Computed values

## MgHgZn3Se5 (space group R3m)
DFT-r2SCAN results
remark: doubtful
lattice thermal conductivity κ_L along c at 300 K: 0.682 W m⁻¹ K⁻¹

## InBiTe₂ (space group R3m, rhombohedral)
DFT-r2SCAN results
remark: doubtful
lattice thermal conductivity κ_L along c at 300 K: 0.330 W m⁻¹ K⁻¹

## SnSi₉ (space group R3m, rhombohedral)
DFT-r2SCAN results
remark: doubtful
lattice thermal conductivity κ_L along c at 300 K: 19.96 W m⁻¹ K⁻¹

## KZnP (space group P63/mmc)
DFT-r2SCAN results
lattice thermal conductivity κ_L along c at 300 K: 2.761 W m⁻¹ K⁻¹

## InAl₄P₃Bi₂ (space group R3m, rhombohedral)
DFT-r2SCAN results
remark: doubtful
lattice thermal conductivity κ_L along c at 300 K: 5.913 W m⁻¹ K⁻¹

## In₂Ga₃P₃As₂ (space group R3m, rhombohedral)
DFT-r2SCAN results
remark: doubtful: two programs disagree under PBEsol
lattice thermal conductivity κ_L along c at 300 K: 13.36 W m⁻¹ K⁻¹
isotopically pure lattice thermal conductivity κ_pure at 300 K, averaged over x, y and z: 20.01 W m⁻¹ K⁻¹

## GeSi₅ (space group I-4m2, tetragonal), P = 3 GPa
DFT-PBEsol results
remark: doubtful: two programs disagree under PBEsol
lattice thermal conductivity κ_L along c at 300 K: 45.58 W m⁻¹ K⁻¹

## InGaAl₃Sb₅ (space group R3m, rhombohedral)
DFT-r2SCAN results
remark: doubtful
lattice thermal conductivity κ_L along c at 300 K: 11.53 W m⁻¹ K⁻¹

## LaBi₂O₄Br (space group P4/mmm, tetragonal)
DFT-r2SCAN results
remark: doubtful
lattice thermal conductivity κ_L along c at 300 K: 1.085 W m⁻¹ K⁻¹

## In₂Al₂AsP₃ (space group R3m, rhombohedral)
DFT-PBEsol results
remark: doubtful
lattice thermal conductivity κ_L along c at 300 K: 11.06 W m⁻¹ K⁻¹

## CdZn₃O₄ (space group R3m, rhombohedral)
DFT-r2SCAN results
remark: doubtful
lattice thermal conductivity κ_L along c at 300 K: 6.649 W m⁻¹ K⁻¹

## 3R-YCuO₂
DFT-PBEsol results
remark: doubtful
lattice thermal conductivity κ_L along c at 300 K: 17.65 W m⁻¹ K⁻¹